Computed values

hexagonal YCsO2 (space group P63/mmc) by GGA-PBEsol -> cell volume per atom 20 Å³/atom